DFT results

Rb3LuCl6 (R-3)
functional: DFT-PBEsol
cell volume per atom: 34 A^3/atom

CaYIr2 (P4/mmm)
functional: DFT-PBEsol
cell volume per atom: 19 A^3/atom

NbPt2 (Immm), +2% strain applied along the [010] axis
functional: CHGNet 0.3.0 (machine-learned potential)
lowest zone-centre optic mode frequency (negative when imaginary): 20.60 cm^-1

HfTi2Mo (Immm), on the lattice of HfTi2Cr
functional: DFT-HSE06
DOS near E_F (about ±0.2 eV): 0.708 states/eV per atom
average v_F: 4.018 10⁵ m/s

BaAlGaO4 (P1)
functional: DD-RSH-CAM+SOC
calculated electronic band gap: 7.6 eV

HfZr2Ti3Nb3Pd3 (Cmm2)
functional: DFT-HSE06
calculated electronic band gap: 0.0 eV

RhPt2Sn (P4/mmm), -2.4% strain applied along the [110] axis
functional: DFT-r2SCAN
cell parameter a: 3.913 Å
cell parameter along the c axis: 4.101 Å
density: 16.19 g/cc
average nearest-neighbor distance: 2.726 Å
shortest bond length from Pt to its first coordination sphere: 2.726 Å
longest Pt–neighbour distance in the first coordination sphere: 2.834 Å

ScSbTi4O11 (Cm)
functional: DFT-r2SCAN
remark: doubtful: a label or description may not fit the structure that was computed
cell parameter a: 14.90 Å

Ti2MoAu (Fm-3m)
functional: RPA@r2SCAN
heat of formation: -0.2 eV/atom

ZnInGaSnN4 (Pm)
functional: PET-OMat-S (machine-learned potential)
heat of formation: -0.1 eV/atom

CoNiAg4 (P4/mmm)
functional: DFT-PBEsol
net magnetization: 0.3 μ_B/atom

ordered Sr2Zn0.5Cd0.5Bi2 (Cm), (001) in-plane biaxial strain of +3.6%, no out-of-plane cell relaxation
functional: TASK
calculated electronic band gap: 0.7 eV

TaGeSi (F222)
functional: DFT-PBEsol
heat of formation: -0.4 eV/atom

ordered Ge0.4375Sn0.5625 (P3m1)
functional: PET-OMat-S (machine-learned potential)
remark: metallic, and in good metals electrons carry most of the heat; the lattice part leaves out scattering by electrons, so may be too high
lowest zone-centre optic mode frequency (negative when imaginary): 20.29 cm^-1
average κ_L at 300 K: 12.57 W/m-K
in-plane (⊥ c) lattice thermal conductivity at 300 K: 14.12 W/m-K
c-axis component of the lattice thermal conductivity tensor at 300 K: 9.486 W/m-K
Tr(κ_L)/3 at 300 K with zero isotopic mass variance: 13.23 W/m-K

ZrPt3Si2 (P6/mmm)
functional: AM05
DOS near E_F (about ±0.2 eV): 0.723 states/eV per atom

BaCoIn3 (Pm-3m)
functional: DFT-PBEsol
B_0: 63 GPa

BaMg2Se2S (Imm2)
functional: rMS-RPBEl
cell volume per atom: 26 A^3/atom

MgSe (P42/mnm)
functional: DFT-HSE06
calculated electronic band gap: 3.6 eV
observed: MgSe (zinc blende, F-43m): band gap = 4.05 eV (300 K)

PbPtO4 (I41md)
functional: DSH
calculated electronic band gap: 2.4 eV

MgCu2GeSeTe3 (Cm)
functional: r2SCAN50
calculated lowest direct band-gap energy E_dir: 3.185 eV

ordered In0.5AlGa0.5O3 (Cm)
functional: SOGGA
m_h* (harmonic average over directions): 2.530 m_0
enthalpy of mixing ΔH_mix from the Cm end members InAl3O6 and InGa3O6: 3.186 meV atom⁻¹

Sc4BiSb3Te4 (I4mm), on the lattice of Sc4BiSb3Se4
functional: vdW-DF-C09
DOS near E_F (about ±0.4 eV): 0.413 states/eV per atom

AgAuAl2O4 (P-6m2), +2% strain applied along the [0001] axis
functional: ωB97X
calculated electronic band gap: 6.3 eV

RbScS2O8 (P-3m1)
functional: DFT-r2SCAN
heat of formation: -2.2 eV/atom

Sr4Ir4TlCdSi2 (I4mm)
functional: PET-OMat-S (machine-learned potential)
heat of formation: -0.4 eV/atom

Na2LaTlI6 (R3), at 3 gigapascals
functional: PET-OMAD-S (machine-learned potential)
cell volume per atom: 35 A^3/atom

ordered ReSTe0.25Se0.75 (R3m)
functional: DFT-PBEsol
DOS near E_F (about ±0.4 eV): 0.149 states/eV per atom
Voigt–Reuss–Hill shear modulus: 51.93 GPa
polycrystalline Young's modulus (Hill): 131.1 GPa
highest phonon frequency at q = 0 for the cell used in the calculation: 460.1 cm^-1
enthalpy of mixing ΔH_mix from the F-43m end members ReSTe and ReSSe: 7.987 meV atom⁻¹
ν_H: 0.262

K3AuI2 (I4/mmm)
functional: PET-MAD-S 1.6 (machine-learned potential)
lowest zone-centre optic mode frequency (negative when imaginary): 21.78 cm^-1

Hf4AgGaN2 (P-6m2)
functional: DFT-r2SCAN
remark: doubtful
electron-phonon mass enhancement parameter λ: 0.536

Rb2BaSn2Te4 (C2/m)
functional: MACE-MPA-0 (machine-learned potential)
heat of formation: -0.9 eV/atom

MgTa3B8 (P6/mmm)
functional: DFT-PBEsol
remark: without LO-TO splitting
highest Γ-point phonon frequency: 833 cm^-1

Ti2V3C4 (C2/m)
functional: PET-OMAD-S (machine-learned potential)
Voigt–Reuss–Hill shear modulus: 138.6 GPa
polycrystalline Young's modulus (Hill): 345.2 GPa
ν_H: 0.245
v_L (polycrystal): 8.690 km s⁻¹
S-wave velocity of the polycrystalline material: 5.047 km s⁻¹
Debye temperature from elastic constants: 772.4 K